DFT results

With PBE, we obtain for tetragonal LaBiAl2O6 [I-42m] a volume of 11.2 Å³/atom.